Calculated properties

We ran DFT (LDA) on CdI2-type MgI₂ [#164] and found that its effective mass of electrons is 0.45 m₀.
We ran MACE-MPA-0 (machine-learned potential) on Al₂CS [#160] (remark: without LO-TO splitting) and found that its highest Γ-point phonon frequency is 697 cm-1.
We ran revPBE on Y-123 (Cu₃Ba₂YO₇) and found that its electronic DOS in a window of about ±0.4 eV centered on the Fermi energy is 0.324 states/eV per atom.
We ran HSE06@PBE on Ga3Al3AsP5 [P1] (at 2 GPa) and found that its calculated minimum direct band gap is 2.281 eV.